DFT results

When the reaction ZrCpCl3* + AlH3* → ZrCpCl2* + AlH3Cl* on Al-terminated D023-ZrAl3(110) is calculated with r2SCAN+rVV10//rev-vdW-DF2 (remark: the same calculation in rev-vdW-DF2 missed its lab check; the saddle is mainly another motion than the bond's breaking; further bonds break past the saddle), the energy barrier measured from the isolated adsorbed reactants is 0.53 eV.
We ran r2SCAN-D4/SMD//B3LYP-D4 on the reaction in which aqueous H2O2 retains its O–O bond while splitting the Zr–N bond of a ZrF3-NHZr(OH)3 cluster mimicking an oxidized zirconium nitride surface (3 added explicit waters, c(etchant) = 1 mol/L, via initial addition of the new group to the metal) (remark: this method missed its lab check; the metal has fewer neighbors than in many solids, so may react far more easily than its film; the metal may hold too few waters; ωB97M-V's barriers on metals are below measured ones; forms with a further bridge, which can be much lower, were left out) and found that its ΔG‡(25 °C, largest rise from reactants or any earlier minimum) is 57.8 kJ mol⁻¹ and its log10 of the per-bond transition state theory rate in s⁻¹ at 25 °C in 1 M etchant is 2.7.
When an In atom (bonded to 5 O; 3.11 Å from the defect) at interstitial H (charge +1; as a hydroxyl; nearest metals In at 2.5 Å, In at 2.6 Å, In at 2.8 Å, Ga at 2.8 Å and In at 3.1 Å) in amorphous indium gallium oxide with an atomic In:Ga ratio of 2:1 is calculated with HSE06 on r2SCAN geometries (remark: such values missed their lab check, which had only other elements; a learned potential made the glass), the QCC C_Q for In-115 is -341 MHz.
When the reactant complex of the gas-phase ligand exchange PtH(MeCp)(CH3)2 + AlH3 → PtH2(MeCp)(CH3) + AlH2(CH3) (spin singlet) is calculated with ωB97X-D3(BJ), the r(Al–C) for the bond made in the reaction is 3.07 Å and the Mayer bond order of the Al–C bond formed in the reaction is 0.04.
When an O atom (bonded to 1 In and 2 Ga at 1.88 to 2.08 Å) in amorphous indium gallium oxide with an atomic In:Ga ratio of 1:2 (quenched, defect-free, sample ID 3) is calculated with HSE06 on r2SCAN geometries (remark: such values missed their lab check; a learned potential made the glass), the ¹⁷O quadrupole coupling C_Q (eQV_zz/h) is 4.86 MHz.
When Be on Si's site next to interstitial O in 4H-SiC (P63mc) (4H polytype, charge 0, Cs symmetry, local vibrational mode: the highest of 2, shared by the defect's Be and O) is calculated with RPBE at r2SCAN's lattice, the vibrational wavenumber in the harmonic approximation using a cell with 96 sites and a single k point is 1077 cm^-1.
We ran DD-r2SCAN on Mg on Zr's site in monoclinic ZrO2 (P21/c) (net spin 0 μB at charge 0 and 1 μB at charge -1) (remark: one charge is never the lowest (negative U); one vibration describes it poorly; such values missed their lab check) and found that its effective phonon frequency ħΩ for charge state 0 in the 0/-1 configuration coordinate diagram is 91 meV, its SHR in charge state -1, from the geometry of charge state 0 is 110 and its effective phonon frequency ħΩ for charge state -1 in the 0/-1 configuration coordinate diagram is 37 meV.
We ran r2SCAN+rVV10//rev-vdW-DF2 on the reaction Ir(MeCp)(cod)* → Ir(cyclo[C(CH2)CHCHCHCH])(cod)* + H* on Ir(111) precovered with 7.4 O per nm² (1.61 nm² cell, cod: 1,5-cyclooctadiene) (remark: the same calculation in rev-vdW-DF2 missed its lab check on clean surfaces' barriers; any barrier to entering the layer is left out) and found that its transition-state level on the energy profile, with the gas-phase reactant as zero is -0.65 eV.
We ran HSE06 (partly with r2SCAN force constants) + T-matrix and Boltzmann transport on substitutional carbon on the tellurium site in ZnTe (defects of charge -2 at 1 × 10²⁰ cm⁻³, no scattering by free electrons or holes) (remark: the same calculation in r2SCAN missed its lab check on dopants that give free carriers; the defect's scattering is probably a little low) and found that its lattice thermal conductivity (T = 300 K, boundary mean free path Λb = 20 nm) is 2.19 W/(m K), its lattice thermal conductivity (T = 300 K, boundary mean free path Λb = 100 nm) is 4.29 W/(m K) and its lattice thermal conductivity (T = 300 K, boundary mean free path Λb = 1000 nm) is 8.35 W/(m K).
When an O atom (bonded to 1 In, 2 Ga and 1 Zn at 1.87 to 2.28 Å) in amorphous oxide with a metal composition of In:Ga:Zn = 1:3:6 (quenched, defect-free, sample ID 6) is calculated with r²SCAN (remark: such values missed their lab check; a learned potential made the glass), the ¹⁷O quadrupole coupling C_Q (eQV_zz/h) is -1.69 MHz and the quadrupolar asymmetry parameter ηQ is 0.83.
We ran rev-vdW-DF2//r2SCAN+rVV10 on the reaction Cd* + 2 F* + SiBr4(g) → Cd vacancy + CdFBr(g) + SiFBr3(g) at a top Cd atom (originally bonded to 7 F) on CdF2(111) (1.50 nm² cell) (remark: r2SCAN+rVV10 missed its lab check on which materials etch) and found that its energy change of the overall reaction per etched atom is 2.27 eV.
When an H atom (of a hydroxyl; nearest O at 0.972 and 1.94 Å; its O has Zn at 2.06 Å (which has 5 O), Zn at 2.14 Å (6 O), In at 2.18 Å (6 O)) at interstitial H (charge +1; as a hydroxyl; nearest metals Zn at 2.5 Å, Zn at 2.5 Å, Zn at 2.5 Å, In at 2.7 Å and In at 2.8 Å) in amorphous In-Zn oxide (In:Zn = 1:1) is calculated with r²SCAN (remark: such values missed their lab check, which had only other elements; a learned potential made the glass; includes a lasting rearrangement of the glass), the C_Q (e²qQ/h) of ²H is 0.269 MHz and the quadrupolar asymmetry parameter ηQ is 0.01.
We ran r²SCAN on substitutional mercury on the aluminum site in alpha-Al2O3 (total magnetic moment 1 μB for q = 0 and 0 μB for q = -1) (remark: such values missed their lab check) and found that its reorganization energy in charge state 0, from the optimized geometry of charge state -1 is 0.91 eV, its SHR in charge state 0, from the geometry of charge state -1 is 30, its effective phonon frequency ħΩ for charge state 0 in the 0/-1 configuration coordinate diagram is 20 meV, its reorganization energy in charge state -1, from the optimized geometry of charge state 0 is 1.10 eV, its SHR in charge state -1, from the geometry of charge state 0 is 39 and its effective phonon frequency ħΩ for charge state -1 in the 0/-1 configuration coordinate diagram is 20 meV.
We ran HSE06 on r2SCAN geometries on a Zn atom (bonded to 4 O at 1.92 to 2.13 Å) in amorphous gallium zinc oxide with an atomic Ga:Zn ratio of 1:1 (quenched, defect-free, sample ID 5) (remark: such values missed their lab check; a learned potential made the glass; the sign means little, as η is near 1) and found that its ⁶⁷Zn quadrupolar coupling constant C_Q is -13.9 MHz.
When an O atom (bonded to 1 In and 3 Zn; 3.19 Å from the defect) at interstitial H (charge -1; as a hydroxyl; nearest metals In at 2.4 Å, In at 2.6 Å, Zn at 2.7 Å, Zn at 2.7 Å and In at 2.8 Å) in amorphous indium zinc oxide with an atomic In:Zn ratio of 2:1 is calculated with r²SCAN (remark: not checked against measurements; a learned potential made the glass; it may ionize in a larger cell; metals trap two of the electrons, and in HSE06 such forms are almost never as stable as charge +1; without the cell's charged background, about 0.2 eV higher per unit of positive charge; with the core hole its sign may differ), the initial-state O 1s core-level shift (CLS) from the mean O binding energy in the defect-free film is -0.03 eV and the initial-state O 1s core-level binding energy shift relative to the same atom in the defect-free structure is 0.05 eV.
When substitutional yttrium on the aluminum site in MgAl2O4 spinel is calculated with HSE (remark: this charge state isn't settled), the minimum Y–O interatomic distance in charge state 0 is 2.17 Å and the off-center displacement of Y (charge state 0) is 0.00 Å.